Computed values

Task: estimate the r2SCAN+rVV10 result for Rb2GeSbS4I [No. 4].
Answer: volume 31.6 Å³ per atom

Task: estimate the r2SCAN result for K3LiGeO4 [P21/c].
Answer: density 3.02 g/cm³, energy above competing phases -9 meV/atom and cohesive energy 4.07 eV/atom

Q: What does HSE06 give for HfOS [No. 62]?
A: The calculated least direct gap is 3.19 eV.

Q: What does HSE06, on the structure from r2SCAN+rVV10 give for RuPS [P21/c]?
A: The electronic permittivity in HSE06 is 12.69.

Q: What does HSE06 give for Tb4Hf3O12 [No. 2] (temperature: 300)?
A: The lattice thermal conductivity in its best direction at 300 K by the Boltzmann equation in HSE06 is 3.27 W/(m K), the mean lattice thermal conductivity with one isotope of each element at 300 K by the Boltzmann equation in HSE06 is 2.79 W/(m K), the share of the heat-carrying phonons' scattering that is by four-phonon collisions at 300 K by the Boltzmann equation in HSE06 is 14.0 %, the free path beyond which half of the heat is carried at 300 K by the Boltzmann equation in HSE06 is 34.5 nm, the lattice thermal conductivity along a at 300 K by the Boltzmann equation in HSE06 is 2.82 W/(m K) and the lattice thermal conductivity along b at 300 K by the Boltzmann equation in HSE06 is 2.89 W/(m K).

Task: estimate the r2SCAN result for Zn2AsN3 [No. 36].
Answer: volume 11.5 Å³ per atom

Q: What does r2SCAN give for Ca2YCu2Si2S [R-3m]?
A: The net magnetic moment is 0.00 μB per atom.

Task: estimate the PBEsol result for Au3ZnGa3 [No. 160].
Answer: volume 17.7 Å³ per atom